compound, symmetry, system, theory, remark, calculated electronic band gap [eV], measured
As5 B4 Ga1, Imm2, "(100) slab, slab thickness = 6.9 Å", PBEsol+D3(BJ), -, 0.65, -
In2 La2 Ni1 Pt3, P3m1, "(11-20) slab, slab thickness = 6.9 Å", r2SCAN, -, 0.00, -
SrBiO2Br, P21/m, "(010) surface, 8.5 Å film", r2SCAN, -, 3.65, -
C4 Nb1 Zr4, -, "(001) thin film, approximately 9 Å thick, indexed in the ordered unit cell, with B on the outermost C sites", r2SCAN, -, 0.00, -
Au4 Pd3 Y1, Immm, -, TM, -, 0.00, -
silver aluminium sulfide, Pna2_1, "(010) slab, slab thickness = 11.8 Å", HSE06, -, 3.26, "bulk AgAlS2 (chalcopyrite, I-42d): band gap 3.13 eV"
HfTiGe, I4/mmm, "(001) surface, 14.7 Å film", optPBE-vdW, -, 0.00, -
Al2 As2 B1 In1 Sb2, P2, -, HSE06, -, 0.25, -
Ni1 Pt4 Ru1, Amm2, -, PBEsol, -, 0.00, -
CuSiF6, P-1, -, TM, -, 0.70, -
Al1 Fe1 Mn1 Nb1, F-43m, -, PBEsol+DMFT, -, 0.00, -
Hf5 Ru4 V1, P4/mmm, "(101) slab, slab thickness = 12.6 Å", vdW-DF, not the ground state; doubtful, 0.00, -
As2 Ge3 P1, C2/m, "2D form, 2L", r²SCAN+rVV10, -, 1.22, -
Cs1 La1 S1 Te1, P1, -, N12-SX, -, 2.62, -
BaTeI, Immm, "(010) surface, 13.0 Å film", HSE12, -, 2.50, -
ordered In0.5Al0.25Ga0.25Se0.75Te0.25, Pm, -, HSE06+D3(BJ), -, 1.40, -
ordered Hf0.5Zr0.5STe, -, 2D form, WC, -, 0.00, -
As1 Cd1 P1 Sn1, I2_12_12_1, -, PBEsol, -, 0.00, -
Y3AsS2, Immm, "(100) surface, 5.9 Å film", r²SCAN+rVV10, -, 0.00, -
Co1 Ru4, -, "(0001) thin film, roughly 11 Å in thickness, a {111} face of the cubic parent, outermost ruthenium substituted with iridium", HSE06, -, 0.00, -
Hg1 S3 Zn2, R3m, "(11-20) slab, slab thickness = 5.8 Å", HSEsol, -, 2.91, -
hafnium indium carbide, R3m, "(11-20) slab, slab thickness = 9.8 Å", HSE06, -, 0.00, "bulk Hf2InC (211 MAX phase, P63/mmc): band gap 0 eV (a metal, no gap)"
Co1 Pt2 W1, I4/mmm, "(100) slab, slab thickness = 7.5 Å", HSE06, -, 0.00, -
B1 Na1 O4 Ti1, I-4, -, PBEsol+DMFT, -, 5.53, -
Al1 Ir1 Mg1 Ti1, F-43m, "(110) slab, slab thickness = 4.4 Å", HSE12, -, 0.51, -
Al1 Ga1 Ir1 Mn2 Pt1 Rh2, I2_12_12_1, -, LDA, -, 0.00, -
Al1 Co2, Cmmm, "(100) slab, slab thickness = 8.0 Å", optB88-vdW, -, 0.00, -
Al2 Mn1 O8 W1, Cmmm, "(010) slab, slab thickness = 9.7 Å", HSE06, -, 1.94, -
Mo1 W5, C2/m, "(110) slab, slab thickness = 6.0 Å", r²SCAN+SOC, -, 0.00, -
Cu1 La2 O6 Pd1, -, "(11-20) thin film, ~8 Å thick", PBEsol+DMFT, -, 0.00, -
NbVMo2Se6Te2, Imm2, -, PBEsol+DMFT, -, 0.00, -
Fe1 Hf4, I4/m, "(100) slab, slab thickness = 3.8 Å", LDA, -, 0.00, -